First-principles data

Formula & Space group & Case & Functional & Remark & Result \\
\hline
amorphous Ga-Zn-O with Ga:Zn = 1:1 & - & Zn atom (with a share of the trapped electrons; neighbours O at 1.97, 2.03 and 2.09 Å; nearest metal Ga at 2.43 Å; 1.87 Å from the defect) at an O vacancy with one H 2.8 Å away (charge -1; as H on metal; the missing O was bonded to 2 Ga and 1 Zn; the metals nearest to the vacant site are Ga at 1.5 Å, Zn at 1.9 Å, Ga at 2.1 Å, Zn at 3.3 Å and Ga at 3.4 Å) & r2SCAN meta-GGA & such values missed their lab check; a learned potential made the glass; metals trap two of the electrons & ⁶⁷Zn NMR quadrupolar coupling parameter C_Q -21.4 MHz; electric field gradient asymmetry parameter 0.83 \\
Hf_i in amorphous TaN & - & initial guess: largest voids, structure relaxed, mean across sites & r2SCAN meta-GGA & not checked against measurements; a learned potential made the glass; an estimate, as the glass settled further at some sites & insertion energy relative to bulk Hf -0.74 eV \\
amorphous Ga-Zn-O with Ga:Zn = 5:1 & - & Ga atom (bonded to 4 O at 1.81 to 1.92 Å), melt-quench model no. 6, without defects & HSE06 on r²SCAN geometries & such values missed their lab check; a learned potential made the glass & ⁷¹Ga quadrupole coupling constant (C_Q) -21.5 MHz \\
GaN(0001) with 0.75 ML F (relative to top-layer Ga) & - & reaction Ga(OCH3)* + F* + Si(CH3)3(OCH3)(g) → Ga(OCH3)2* + SiF(CH3)3(g) at a top Ga atom (originally bonded to 3 N and 3 F), 1.40 nm² surface cell & ωB97M-V//r²SCAN+rVV10 & not checked against measurements; the polar slab has an unscreened field & ligand uptake energy (negative = exothermic) -0.70 eV \\
amorphous In-Ga-O with In:Ga = 3:1 & - & O atom (bonded to 4 In; 3.18 Å from the defect) at interstitial H (charge -1; as a hydroxyl; nearest metals In at 2.4 Å, In at 2.6 Å, In at 2.8 Å, In at 2.8 Å and In at 3.5 Å) & r2SCAN meta-GGA & such values missed their lab check; a learned potential made the glass; it may ionize in a larger cell; metals trap two of the electrons, and in HSE06 such forms are almost never as stable as charge +1; includes a lasting rearrangement of the glass; the sign means little, as η is near 1 & C_Q(¹⁷O) 1.38 MHz; electric field gradient asymmetry parameter 0.97 \\
amorphous Ga-Zn-O with Ga:Zn = 1:5 & - & O atom (neighbours Zn at 1.95 Å (which has 4 O), Zn at 1.97 Å (4 O), Zn at 1.99 Å (4 O), Zn at 2.01 Å (4 O); 2.16 Å from the defect) at an O vacancy (charge +2; the missing O was bonded to 4 Zn; nearest metals Zn at 2.1 Å, Zn at 2.4 Å, Zn at 2.5 Å, Zn at 2.5 Å and Zn at 3.0 Å), smeared by 1 eV, energy axis anchored to the peak position measured for ZnO & r²SCAN with a full core hole & such values missed their lab check; a learned potential made the glass & photon energy at which the O K-edge absorption cross section first reaches 0.25 Mb 532.10 eV; center of gravity of the O K-edge absorption from 528 to 548 eV 538.79 eV; energy of the 1st of 3 peaks in the oxygen K-edge X-ray absorption spectrum 534.1 eV; O K-edge absorption peak energy (2nd of 3 peaks) 537.7 eV; hν at O K-edge XAS peak 3 of 3 547.3 eV \\
anatase TiO2 with 1 B for Ti and 1 Ta for Ti in 16 formula units & - & lowest arrangement found, stress-free, space group P1, the ideal anatase cell's axes a ≤ b & DFT-LDA & not checked against measurements; includes local shifts around the defects & mean Ti polar displacement ⟨u$_{a}$⟩ 0.010 Å; polar displacement parallel to b averaged over titanium sites 0.007 Å; average Ti polar off-centering along c 0.003 Å \\
Si0.5Ge0.5(100)-(2×1), with one H on each dimer atom, then modified (H replaced by F: 4.9 per nm²) & - & recoil ejection of Ge from the surface, kick along the outward normal to the Ge atom, which has 2 Ge-Si and 1 Ge-Ge bonds to the surface and lies 2.62 Å below the highest atom, 1.22 nm² cell at 0 K, one trajectory after a recoil of 7.486 eV & r²SCAN molecular dynamics & - & change in potential energy ΔU at t = 136.3 fs 5.68 eV; change in potential energy ΔU at t = 173.8 fs 5.91 eV; change in potential energy ΔU at t = 217.3 fs 6.34 eV \\
the reaction Co(tmeda)Cl* → CoCl* + tmeda* on Co/Si-terminated CoSi2(110) & - & tmeda: tetramethylethylenediamine & RPBE//rev-vdW-DF2 & this method puts whole depositions too far uphill & reaction energy for separately adsorbed reactants and products -0.58 eV \\
the reaction HCOOH* → COOH* + H* on Mo(321) precovered with 9.0 CO per nm² & - & 1.11 nm² cell & harmonic transition-state theory on rev-vdW-DF2 & this method missed its lab check on clean surfaces' barriers; the layer rearranges into a higher form than its reference, and a lower one may exist; the layer has a lower arrangement that the search missed; the search may have missed a lower arrangement of the layer & log10 of the reverse rate constant in s⁻¹ at 300 °C, per site at unit coverages 5.1 \\
the gas-phase abstraction Ti(N(CH3)2)2Cl2 + H → Ti(CH3NCH2)(N(CH3)2)Cl2 + H2 & - & - & PW6B95-D3(BJ)//ωB97X-D3(BJ) & the same calculation in ωB97M-V missed its lab check on transition metals' reaction enthalpies & ΔH$_{rxn}$ at 298 K -114.3 kJ mol⁻¹ \\
the gas-phase abstraction Cu(P(CH3)3)Cp + NH2 → Cu(P(CH2)(CH3)2)Cp + NH3 & - & - & transition-state theory with Eckart tunneling on ωB97M-V//ωB97X-D3(BJ) & not checked against measurements; overstated, as the saddle lies below the reactants & log10 of the per-collision reaction probability at 100 °C in the high-pressure limit -4.4; log10 of the per-collision reaction probability at 200 °C in the high-pressure limit -4.4; log10 of the per-collision reaction probability at 300 °C in the high-pressure limit -4.5; log10 of the per-collision reaction probability at 400 °C in the high-pressure limit -4.5 \\
SiFN(CH3)2 adsorbed on Mo/Si-terminated tetragonal MoSi2(110) & - & - & RPBE//rev-vdW-DF2 & the same calculation in rev-vdW-DF2 missed its lab check & formation energy relative to CH$_{4}$(g), NH$_{3}$(g), SiH$_{4}$(g), HF(g) and H$_{2}$(g) 0.58 eV \\
the aqueous cleavage of the Si-N bond of SiH3-NHSiH3 (a cluster model of hydrogen-rich nitride or polysilazane) by H3PO4 & - & 3 further explicit waters, etchant at 1 mol/L, associative path & ωB97M-V/SMD//B3LYP-D4 & this method missed its lab check; no saddle was found, so a constrained structure stands in for it & electronic energy of TS1 (Si–O bond formation) relative to the isolated reactants -20.8 kJ mol⁻¹ \\
ZnO (space group P63mc) with 1.39% Mo occupancy of the Zn sites (5.9×10²⁰ Mo atoms per cm³) & - & non-SOC calculation, ordered array of charge-neutral dopants, undoped r2SCAN cell parameters, dopant point group 3m & TASK on r²SCAN geometries & the same calculation in HSE06 missed its lab check & c-axis electron conductivity mass of the pristine host under equivalent rigid-band n-type doping 0.447 m0; basal-plane (⊥ c) electron conductivity mass of the pristine host under equivalent rigid-band n-type doping 0.467 m0 \\
aluminum nitride & P6$_{3}$mc & ordered alloy with Te substituting for 1 of 8 N atoms, wurtzite-type, uncharged Al$_{8}$N$_{7}$Te cell in space group P3m1, [0001] tensile loading with all other stresses relaxed to zero & r2SCAN meta-GGA & the structure may change to another form before the highest stress & deformation energy ΔE at 9.4% strain in tension 92.0 meV/atom; deformation energy ΔE at 10% strain in tension 62.4 meV/atom; deformation energy ΔE at 12.5% strain in tension 92.8 meV/atom; deformation energy ΔE at 15% strain in tension 130.3 meV/atom; deformation energy ΔE at 17.5% strain in tension 173.0 meV/atom; deformation energy ΔE at 19% strain in tension 199.9 meV/atom \\